DFT results

* amorphous Ga2O3 (a-Ga2O3), Ga atom (bonded to 4 O; 3.69 Å from the defect) at interstitial H (charge -1; as H on metal; nearest metals Ga at 1.6 Å, Ga at 2.1 Å, Ga at 2.8 Å, Ga at 2.8 Å and Ga at 3.5 Å): HSE06 on r²SCAN geometries (remark: such values missed their lab check; a learned potential made the glass; usually not the lowest form at this charge) ⁷¹Ga QCC (C_Q) 15.6 MHz
* SiH2F2* → SiHF2* + H* on the Si-terminated NiSi2(111) surface: harmonic transition-state theory on rev-vdW-DF2 (remark: this method missed its lab check on barriers) decadic logarithm of the forward rate coefficient in s⁻¹ at 200 °C 6.3, decadic logarithm of the forward rate coefficient in s⁻¹ at 300 °C 7.2, decadic logarithm of the forward rate coefficient in s⁻¹ at 400 °C 7.9, log10 of the backward rate constant in site⁻¹ s⁻¹ at 300 °C and unit coverages 2.6, log₁₀ of the surface reaction probability per collision from the gas phase at 300 °C -6.2
* a vacancy of Se in free-standing monolayer InSe: r²SCAN+rVV10 + SOC (remark: such values missed their lab check) (+1/+2) CTL above the VBM -0.32 eV, (+1/+2) CTL below the CBM 2.37 eV, absolute (+2/+1) transition level (vacuum level = 0) -6.56 eV, (0/+1) CTL above the VBM 0.08 eV, (0/+1) CTL below the CBM 1.97 eV, absolute (+1/0) transition level (vacuum level = 0) -6.16 eV
* amorphous Si3N4 with 4.3 NH2 and 4.3 NH per nm², reaction Zr(NMe2)4 → ZrC8H24N4* (in which the surface's N-Si bond parts; Zr(NMe2)4 = tetrakis(dimethylamido)zirconium), 1.16 nm² cell: ωB97M-V//r²SCAN+rVV10 (remark: not checked against measurements; its edge-sharing tetrahedra may be unusually reactive; one patch of a glass that a learned potential made; other bonds change too; the slab has a lower form) adsorbed-product state energy with respect to the isolated reactants (with annealing of the surface) -2.04 eV
* O-terminated TiN(111) with 1 ML O on the sites of the next N layer and H on 1/3 of the O atoms, reaction O-H* + HfCl4 → O-HfCl3* + HCl at a full inhibitor layer of trimethoxy(propyl)silane (bound by Si(nPr)(OMe)3 + H* → SiC5H13O2* + CH4O; 1.8 per nm²), less one molecule per cell,, 1.62 nm² surface unit cell, gas-phase pressure of 10 Pa: transition-state theory on r²SCAN+rVV10 (remark: not checked against measurements; with estimated vibrations) log10 of the rate coefficient for desorption of the gaseous product in s⁻¹ at 250 °C 11.4, log10 of the reaction probability at 250 °C 0.0
* amorphous SiO2 with 4.1 OH per nm², methoxo(methyl)bis(methylcyclopentadienyl)hafnium adsorbed on a full inhibitor layer of trimethoxy(propyl)silane (bound by Si(nPr)(OMe)3 + H* → SiC5H13O2* + CH4O; 2.8 per nm²), 1.45 nm² cell: HSE06-D3(BJ)//r²SCAN+rVV10 (remark: not checked against measurements; one patch of a glass that a learned potential made; the slab has a lower form) adsorption energy of the intact molecule, negative when bound -0.75 eV
* Si0.5Ge0.5(100)-(2×1), with one H on each dimer atom, C atom (in C5H3F6O2; bonded to H, O and 2 C) of reacted hexafluoroacetylacetone (enol) (turned into C5H3F6O2 (with H from the slab, on Si)), coverage 0.82 per nm²: r²SCAN ΔSCF on r²SCAN+rVV10 geometries (remark: its lab check passed, but had no case like this; one random arrangement of the alloy; other products may be lower) C 1s XPS binding energy referred to the vacuum level of the surface before adsorption and calibrated to a single measured peak 291.97 eV
* the gas-phase reaction Ti(MeCp)Br3 → Ti(MeCp)Br2 + Br: a collision-limit estimate on r²SCAN-D4//PBE0-D3(BJ) (remark: not checked against measurements) upper bound on log10(k∞/s⁻¹) at 200 °C -16.8, upper bound on log10(k∞/s⁻¹) at 300 °C -10.9, upper bound on log10(k∞/s⁻¹) at 400 °C -6.7
* near-interface indium dangling bond (backed by two phosphorus atoms and one oxygen atom) in a stack of Al2O3 on indium-terminated InP(001), 0.4 Å into the InP from interface 2, the lower cation-terminated (001) face of InP against Al2O3, total charge 0, reaction: In-H → bare In + H in a nearby bond: r²SCAN + harmonic transition-state theory (remark: one path at one site in one model; the bonds that change differ from those named; only H's modes are counted; no tunnelling; not checked against measurements) deuterium kinetic isotope effect (kH/kD) on the forward rate constant at 125 °C 1.7, deuterium kinetic isotope effect (kH/kD) on the forward rate constant at 400 °C 1.5
* the gas-phase protolysis SnCl4 + HCOOH → Sn(HCOO)Cl3 + HCl: ωB97M-V//ωB97X-D3(BJ) κ_Eck at 100 °C for the highest-lying TS 1, κ_Eck at 200 °C for the highest-lying TS 1, κ_Eck at 300 °C for the highest-lying TS 1, κ_Eck at 400 °C for the highest-lying TS 1
* a free-standing (011) film of 12 cation layers cut from polar orthorhombic (Pca21) ZrO2, polar axis c, with 3 H2O taken up on each face and 1 × (H⁺ taken off on the positive face and H⁺ added on the negative face) per 38 Å² cell: one-shot HSE06 on r²SCAN+rVV10 orbitals and geometries (remark: not checked against measurements) surface formation energy (mean of both faces, relative to the crystal and free H2O at 0 K) 0.0 J/m2, energy with respect to the bulk monoclinic (P21/c) phase and isolated H2O at 0 K 57.4 meV per cation, polymorph energy of the bulk from which the slab was cut, measured from the monoclinic (P21/c) bulk 62.4 meV per cation
* amorphous multicomponent oxide with In, Ga and Zn cations in a mole ratio of 10:1:1, In atom (bonded to 5 O at 2.06 to 2.28 Å), defect-free, melt-quenched sample 1: r²SCAN with semicore states (remark: such values missed their lab check, which had only other elements; a learned potential made the glass) indium-115 quadrupolar coupling C_Q 239 MHz
* hydroxylated monoclinic HfO2(-111), with 2.3 terminal OH and 2.3 bridging OH per nm², surface O atom (bonded to 3 Hf, and to Si of the adsorbate; 1.3 Å below the adsorbate-free surface's top heavy atom) beside the adsorbed product of the step O-H* + Si(OEt)4 → O-Si(OEt)3* + EtOH, coverage 0.76 per nm²: r²SCAN+rVV10 (remark: the product may have lower forms) smallest bond length d(O–Hf) 2.21 angstrom, max. O-Hf bond distance 2.24 angstrom, bond length between surface O and adsorbate Si 1.85 angstrom
* [HfF(OH)4(H2O)2]⁻(aq), capped trigonal prismatic, singlet: ωB97M-V/SMD//B3LYP-D4 with 12 explicit outer waters sum of IAO charges on the outer-shell water molecules -0.52 e
* gas-phase dissociative electron attachment e⁻ + GaMe(AsH3) → Ga(AsH3) + CH3⁻: r²SCAN-D4//ωB97X-D3(BJ) (remark: not checked against measurements) 0 K thermochemical threshold energy 2.46 eV
* HfRh (Pm-3m), r2SCAN lattice parameters and atomic positions: LAK + Boltzmann transport with a constant relaxation time (remark: the same calculation in r2SCAN missed its lab check on Hall coefficients for a constant mean free path; the lattice has imaginary phonons at 295 K in one or more functionals) ordinary Hall coefficient R0 in the weak-field limit at 295 K (negative for electron-like carriers) -0.451 ×10⁻¹⁰ m³/C
* porous organosilicate glass (SiCOH) with a CH3:Si ratio of 2:3 (Si27C18O45H54 model), one Ar atom, most stable site in a single supercell, center 2.91 Å from the nearest unperturbed host atom, shortest guest–host distance d(Ar–H) = 3.00 Å: PBE0-D3(BJ) on r²SCAN+rVV10 geometries (remark: not checked against measurements; the glass is a bond-switching model) energy of solution from the gas phase (negative if energetically favourable) -0.20 eV
* B-niobium(V) oxide (C2/c), Ti_Nb defect: r²SCAN number of unpaired electrons in the +3 charge state 0.0, number of unpaired electrons in the +2 charge state 1, number of unpaired electrons in the -1 charge state 0.0, local magnetic moment on the Ti atom in charge state +2, within its PAW sphere -0.03 Bohr magnetons
* NiF2(110), vacancy left by removing a top Ni atom (originally bonded to 5 F) and 2 F, 1.20 nm² cell: RPBE//r²SCAN+rVV10 (remark: not checked against measurements) change in energy once the other metal atoms can change sites -0.67 eV
* prereaction complex for gas-phase formation of Al(NH2NH)(CH3)Cl and CH4 from Al(CH3)2Cl and N2H4 by protonolysis, 2S+1 = 1: ωB97M-V//ωB97X-D3(BJ) (remark: not checked against measurements) enthalpy relative to the separated reactants at 298 K -121.5 kJ mol⁻¹
* Si–Si bond rupture in aqueous medium with HF2⁻ as the etching species (silicon represented by the cluster SiH(OH)2–SiH3), associative attack at 1 molar etchant, with 3 more water molecules included explicitly: ωB97M-V/SMD//B3LYP-D4 (remark: this method missed its lab check) electronic energy ΔE of the prereaction complex referenced to the free reactants -50.2 kJ mol⁻¹, TS1 electronic energy relative to the free reactants (Si-F bond forms) -12.6 kJ mol⁻¹, Eel(INT1, adduct) − Eel(separated reactants) -33.5 kJ mol⁻¹, electronic energy of the second transition state (Si–Si bond breaking) with respect to the isolated reactants -6.8 kJ mol⁻¹, Eel(INT2, bond cleaved, new group on the center) − Eel(separated reactants) -27.8 kJ mol⁻¹, ΔE(TS3, H transfer) relative to isolated reactants -18.2 kJ mol⁻¹
* Mo(110) (clean surface), bis(acetylacetonato)dioxomolybdenum adsorbed on a full inhibitor layer of butanethiol (bound by BuSH → C4H9S* + ½ H2; 5.9 per nm²), 1.54 nm² surface unit cell, gas-phase pressure of 10 Pa: transition-state theory on r²SCAN+rVV10 (remark: not checked against measurements; with estimated vibrations) lg θeq for molecular adsorption at 250 °C, with no reactions considered -7.7
* w-AlN:Sc with Sc at 29.2% of cation sites, stress-free, one Al34Sc14N48 SQS, homogeneous ferroelectric reversal along the path through the layered-hexagonal nonpolar reference: r²SCAN+rVV10 (remark: this method missed its lab check; real films switch at far lower fields) intrinsic coercive field from max. dE/dP along the path, forward switching 15.3 MV/cm, intrinsic coercive field for backward switching, from the steepest slope of the energy path 15.1 MV/cm
* gas-phase reaction Cr(C2H4)(CO)5 → Cr(CO)5 + C2H4: a collision-limit estimate on r²SCAN-D4//PBE0-D3(BJ) (remark: not checked against measurements) upper bound on log10(k∞/s⁻¹) at 200 °C 5.2, upper bound on log10(k∞/s⁻¹) at 300 °C 7.4, upper bound on log10(k∞/s⁻¹) at 400 °C 9.0